transition-state theory on rev-vdW-DF2//r2SCAN+rVV10 gives the reaction O-H* + HfCpCl3 → O-HfCl3* + CpH (HfCpCl3 = trichloro(cyclopentadienyl)hafnium) on β-Si3N4(0001) with 6.0 OH and 6.0 NH per nm² (1.50 nm² cell, gas at 10 Pa) (remark: this method missed its lab check on sticking probabilities; includes a surface proton's move; the slab has a lower form; with estimated vibrations) a log10 of the rate constant from the adsorbed state in s⁻¹ at 250 °C of -1.6.
r2SCAN+rVV10//rev-vdW-DF2 predicts that the reaction cyclo[CCHCHCHCH]* → CHCHCHCCH* on Hf/N-terminated HfN(100) (remark: the same calculation in rev-vdW-DF2 missed its lab check; the program warned about an electronic state) has an intrinsic activation energy of the surface step, from the adsorbed reactant of 1.88 eV.
optB88-vdW//rev-vdW-DF2 gives the reaction Mo(CH2CHCH2)4(g) + NH3(g) → Mo(s) + 11/3 CH3CHCH2(g) + HCN(g) (remark: this method missed its lab check, putting depositions too far uphill) a reaction energy without zero-point or thermal corrections of 0.13 eV, a ΔG at 200 °C with each gas at 1 bar of -2.75 eV, a ΔG at 300 °C with each gas at 1 bar of -3.31 eV and a ΔG at 400 °C with each gas at 1 bar of -3.85 eV.
r2SCAN gives a Si dangling bond (backed by three Si, a model of the Pb1 centre) with added F near the interface of nitrided SiO2/Si(001) system (in the silicon, 0.6 Å away from interface 2) (remark: one site in one model; the site was built around H, so may be tight; a lower structure may be missing; not checked against measurements) a dissociation energy for release of a free F atom, defect charge q = 0 in both initial and final states of 5.82 eV, an E_bind (isolated F atom reference, E_F = E_VBM(Si), > 0 if bound) of 5.82 eV, an energy required to remove F as a free atom with E_F at the center of the Si bandgap of 5.82 eV and a BE relative to gas-phase atomic F (E_C − E_F = 0 in Si, positive = favorable binding) of 5.68 eV.
r2SCAN+rVV10 gives a free-standing (010) film of 6 cation layers cut from polar orthorhombic (Pca21) HfO2 (polar axis c, with 1 HCl taken up on each face per 26 Å² cell) (remark: not checked against measurements; sensitive to the arrangement of H; the k-mesh can miss a band edge) a bulk-referenced electron affinity (average of the two surfaces) of 3.52 eV.
ωB97M-V/C-PCM//B3LYP-D4 predicts that the aqueous cleavage of the Si-C bond of Si(OH)3-CH2NH2 (a cluster model of a low-k film, as made or after a plasma) by F⁻ (3 extra explicit H2O, [etchant] = 1 M, associative pathway) (remark: this method missed its lab check; the change with temperature is unreliable) has a lg(k/s⁻¹) per bond from Eyring theory at 80 °C and c(etchant) = 1 mol/L of -4.5.
PBE0-D3(BJ)//ωB97X-D3(BJ) predicts that the gas-phase dissociation Ta(tBu)F4 → TaF4 + tBu (remark: not checked against measurements) has an energy required to break the bond at T = 0 K of 2.51 eV.
transition-state theory on RPBE//r2SCAN+rVV10 gives the reaction Si2H6(g) → SiH3* + SiH3* (dissociative adsorption; SiH3 goes to the Si atom and SiH3 to the Ge atom) at the two atoms of one dimer (bare Si and bare Ge) on otherwise H-covered Si(001)-2×1 (2.36 nm² cell) (remark: r2SCAN+rVV10 missed its lab check on barriers) a log₁₀ of the rate of crossing the barrier from the gas, per free site, in s⁻¹, at p = 1 Torr and T = 400 °C of -7.3, a log₁₀ of the rate of crossing the barrier from the gas, per free site, in s⁻¹, at p = 1 Torr and T = 600 °C of -5.2, a log₁₀ of the rate of crossing the barrier from the gas, per free site, in s⁻¹, at p = 1 Torr and T = 800 °C of -3.9 and a log₁₀ of the rate of crossing the barrier from the gas, per free site, in s⁻¹, at p = 1 Torr and T = 1000 °C of -2.9.
LAK + a wind-force scattering model predicts that the hop of a single Ge impurity into an adjacent Rh vacancy in Rh [Fm-3m, cubic] (jump vector (0, 0.5, 0.5) in fractional coordinates, jump length 2.69 Å) (remark: the same calculation in r2SCAN missed its lab check; its sign is often wrong in transition metals) has an electron-wind coefficient K = Z*_wind ρ for current along the jump (negative for a push along the electron flow) of 54 μΩ-cm.
HISS + transition-state theory with a kT/h prefactor gives defect-free O site near the all-amorphous interface of HfO2 on InGaZnO4 (5.7 Å into the amorphous HfO2 from interface 1, total charge +1, reaction: O-H → H on another O, sought towards the channel's middle) (remark: one path at one site in one model; an end point may not be fully relaxed; the path dips below its end; not checked against measurements) a log10(k_reverse [s⁻¹]) at 125 °C, incl. ZPE of 10.3 and a log10(k_reverse [s⁻¹]) at 400 °C, incl. ZPE of 11.6.
LAK on r2SCAN geometries predicts that a Zn atom (bonded to 4 O; 3.81 Å from the defect) at an O vacancy holding one H (charge +1; as H on metal; the missing O was bonded to 1 In, 2 Ga and 1 Zn; nearest metals Ga at 1.8 Å, Zn at 2.0 Å, Ga at 2.3 Å, In at 2.6 Å and In at 3.3 Å) in In-Ga-Zn oxide (amorphous, 2:1:3 metal atomic ratio) (remark: such values missed their lab check; a learned potential made the glass) has a ⁶⁷Zn quadrupolar coupling constant C_Q of 17.7 MHz.
r2SCAN+rVV10 gives the reaction GaBr* + F* + HBr(g) → GaBr2* + HF(g) at a top Ga atom (originally bonded to 3 F and 2 O) on surface-fluorinated β-Ga2O3(010), 11.6 F nm⁻² (1.37 nm^2 surface supercell) (remark: not checked against measurements; a state may be metastable; the surface is metastable, as it has a lower form) a reaction energy for uptake of the ligand of 0.00 eV.
transition-state theory on RPBE//r2SCAN+rVV10 predicts that the etch step (*O)2SiF2 + HF(g) → (*O)SiF3 + *OH (HF breaking the Si-O back bond, with a neighbouring group of the surface as the proton's relay; once the site has reacted with 1 HF) on amorphous SiO2 with an OH coverage of 4.1 nm⁻² (Si site with initial d(Si–F) = 1.57, 1.57 Å and d(Si–O) = 1.61, 1.61 Å, 1.45 nm² supercell) (remark: r2SCAN+rVV10 missed its lab check on barriers; a higher saddle may lie on the way; one patch of a glass that a learned potential made; one site of one small amorphous model; the surface is metastable, as it has a lower form) has a log10 of the rate per vacant site in s⁻¹ for barrier crossing from the gas phase, 1 Torr and 250 °C of -14.1, a log10 of the rate per vacant site in s⁻¹ for barrier crossing from the gas phase, 1 Torr and 600 °C of -7.8, a log10 of the first-order rate constant in s⁻¹ for reaction of the adsorbed reactant at 25 °C of -22.2, a log10 of the first-order rate constant in s⁻¹ for reaction of the adsorbed reactant at 250 °C of -7.9 and a log10 of the first-order rate constant in s⁻¹ for reaction of the adsorbed reactant at 600 °C of -0.3.
HSE06 (relaxed in HSE06) predicts that O interstitial in 1:3:2 (In:Ga:Zn) amorphous In-Ga-Zn oxide (site relaxing to an O–O peroxide dimer in the 0 charge state, with neighbors Ga at 1.87 Å and Zn at 2.05 Å on one end, Zn at 2.07 Å and In at 2.14 Å on the other) (remark: a learned potential made the glass; not checked against measurements, and a related check on crystals missed; one site in one model) has a transition level (0/2−) above E_v of 1.77 eV.
r2SCAN predicts that a random substitutional Ag0.833Al0.167 alloy with the fcc structure has a cell parameter a of 4.076 Å, a ⟨d(Ag-Ag)⟩ of 2.897 Å, an average Ag-Al bond length of 2.843 Å and a ⟨d(Al-Al)⟩ of 2.951 Å.
HSE06 predicts that Fe diffusing interstitially in bixbyite In2O3 (path: the lowest for long-range travel, charge +3) (remark: not checked against measurements) has a migration barrier E_m of 1.13 eV and a migration volume ΔV_m = ∂E_m/∂P of 5.9 Å3.
r2SCAN+rVV10 predicts that the band of the symmetric Ru-N stretch of NH bonded to N and two Ru (mixed with the skeletal bend at NH bonded to N and two Ru; skeletal bend at Ru bonded to N and 9 Ru; one mode per cell) at the reacting site after the step N2H4 → NHNH2* + H* (N2H4 dissociates at a bond to H) on bare Ru(0001) (1.0 nm² cell) (remark: such values missed their lab check in r2SCAN+rVV10; the product may have lower forms) has a harmonic frequency of 501 cm⁻¹ and a ν̃_harm with H replaced by ²H of 466 cm⁻¹.
harmonic transition-state theory on rev-vdW-DF2 predicts that the reaction Al(acac)* → Al* + acac* on Ir(111) (acac: acetylacetonate) (remark: this method missed its lab check on barriers; DFT didn't follow the whole path) has a log10 of the forward rate coefficient in s⁻¹ at 200 °C of -9.3, a log10 of the forward rate coefficient in s⁻¹ at 300 °C of -5.7, a log10 of the forward rate coefficient in s⁻¹ at 400 °C of -3.2 and a log10 of the backward rate constant in site⁻¹ s⁻¹ at 300 °C and unit coverages of 8.7.
r2SCAN gives a Zn atom (bonded to 4 O; to 5 O without the defect; 2.63 Å from the defect) at an O vacancy (charge +2; the missing O was bonded to 1 In, 1 Ga and 2 Zn; nearest metals Zn at 2.6 Å, Zn at 2.9 Å, Ga at 3.1 Å, In at 3.1 Å and In at 3.4 Å) in In-Ga-Zn oxide (amorphous, 3:1:2 metal atomic ratio) (remark: not checked against measurements; a learned potential made the glass; includes a lasting rearrangement of the glass; without the cell's charged background, about 0.2 eV higher per unit of positive charge; with the core hole its sign may differ) an initial-state Zn 1s core-level shift (CLS) from the mean Zn binding energy in the defect-free film of -0.15 eV and an initial-state chemical shift of the Zn 1s XPS binding energy from the same atom's defect-free value of -0.02 eV.
scalar-relativistic CCSD(T) gives an isolated system of one neutral rhenium atom and one neutral platinum atom (lowest state identified, atoms colliding head-on, vs. initial relative kinetic energy) (remark: not checked against measurements; lacks spin-orbit coupling, which matters here) a closest-approach distance at 1 eV of 1.877 Å, a closest-approach distance at 3 eV of 1.811 Å, a closest-approach distance at 10 eV of 1.658 Å, a closest-approach distance at 30 eV of 1.466 Å, a closest-approach distance at 100 eV of 1.229 Å and a closest-approach distance at 300 eV of 1.004 Å.
rev-vdW-DF2//r2SCAN+rVV10 predicts that the etch step PF3(g) → F (on 1 Si) + PF2 (on 1 Si) (PF3 breaking its P-F bond) on pristine Si(100) in the p(2×2) asymmetric-dimer structure (supercell cross-section 1.18 nm²) (remark: not checked against measurements) has an energy of adsorption before reaction (negative = favourable) of -0.72 eV, a ΔE (separated reactants → product) of -1.65 eV and a reaction energy ΔE at the best site identified (product minus isolated reactants) of -1.59 eV.
optB88-vdW//r2SCAN+rVV10 gives the reaction CoCp2 → C10H9Co* + H* (by C-H scission; CoCp2 = bis(cyclopentadienyl)cobalt) at a full inhibitor layer of (dimethylamino)trimethylsilane (bound by SiMe3(NMe2) → SiC5H14N* + ½ H2; 2.0 per nm²) on pristine Co(0001) (simulation cell cross-section 1.47 nm²) (remark: not checked against measurements; its electronic state is in doubt; the inhibitors move aside, over an unknown barrier) an E_a from the adsorbed state of 0.45 eV and a ΔE_r for forming the adsorbed products from the non-interacting reactants of -1.03 eV.
r2SCAN+rVV10 predicts that a slab model of the monoclinic ZrO2 (-101) surface (P21/c, free-standing, 8 cation layers) (H2O uptake: 5 per 35 Å² per face) (remark: not checked against measurements) has a deviation of the cation interplanar spacing d_1,2 from its bulk value (planes indexed from the surface, averaged over the two film surfaces) of -4.2 %, a deviation of the cation interplanar spacing d_2,3 from its bulk value (planes indexed from the surface, averaged over the two film surfaces) of 1.3 %, a deviation of the cation interplanar spacing d_3,4 from its bulk value (planes indexed from the surface, averaged over the two film surfaces) of 0.2 % and a deviation of the cation interplanar spacing d_4,5 from its bulk value (planes indexed from the surface, averaged over the two film surfaces) of -0.2 %.
r2SCAN+rVV10 gives one Mo atom on free-standing monolayer 1T-HfSe2 with two Se vacancies, one in each face and as close as they can be (remark: this method missed its lab check; may not be converged; includes a lasting relaxation of the sheet; the empty opening is metastable) a transition-state energy relative to the isolated atom, for passage through the sheet of -2.67 eV, a saddle-point energy for Mo permeation through the sheet, relative to bulk Mo of 3.32 eV and an energy difference between the penetration transition state and an adatom on the pristine sheet, positive if the transition state is higher of 0.06 eV.